DFT results

1. Al3 Ga2 In1 P6 in P3m1: DFT-r2SCAN (remark: doubtful) lattice thermal conductivity κ_L along c at 300 K 20.69 W/m-K
2. ordered Mg0.5Cd0.5O in R3m, +1.2% biaxial strain in the (0001) plane: DFT-r2SCAN (remark: doubtful: two programs disagree under PBEsol) lattice thermal conductivity κ_L along c at 300 K 15.87 W/m-K
3. As1 Lu1 O1 Zn1 in P4/nmm: DFT-r2SCAN (remark: doubtful: two programs disagree under PBEsol) lattice thermal conductivity κ_L along c at 300 K 2.386 W/m-K
4. ordered In0.5Ga1.5O3 in R-3: DFT-r2SCAN (remark: doubtful) lattice thermal conductivity κ_L along c at 300 K 4.787 W/m-K
5. Ge1 Pb1 Si8 in R3m: DFT-PBEsol (remark: doubtful; metallic, and in good metals electrons carry most of the heat; the lattice part leaves out scattering by electrons, so may be too high) lattice thermal conductivity κ_L along c at 300 K 1.609 W/m-K
6. LiBeP in P4/nmm, +0.75% uniaxial strain along [001]: DFT-PBEsol (remark: doubtful) lattice thermal conductivity κ_L along c at 300 K 5.074 W/m-K
7. Cd1 Mg4 O6 Zn1 in P-3m1, -1.6% uniaxial strain along [0001]: DFT-r2SCAN (remark: doubtful: the k-mesh, or the interpolation on it, may be too coarse) lattice thermal conductivity κ_L along c at 300 K 7.288 W/m-K
8. Mg3 Sb2 in P-3m1, +1.5% uniaxial strain along [0001]: DFT-PBEsol (remark: doubtful) lattice thermal conductivity κ_L along c at 300 K 1.769 W/m-K; vs measured: Mg3 Sb2 (P-3m1): thermal conductivity 1.4 W/(m K) (300 K, lattice part, undoped p-type, approximate)